Computed values

crystal & symmetry & case & theory & remark & O 1s core-level shift relative to the same site in the perfect crystal [eV] & O 1s BE shift referenced to the mean over O sites in the pristine host [eV] \\
\hline
GaInO$_4$Zn & P2/m & zinc on the gallium site adjacent to magnesium substituting for zinc, Ga and Zn ordered in rows, charge -1, atom: O with 1 Ga at 1.85 Å, 1 Mg at 1.94 Å and 2 Zn at 1.95 to 2.34 Å, 1.9 Å from the defect & PBEsol ΔSCF on r2SCAN geometries & such values missed their lab check & -0.95 & -0.85 \\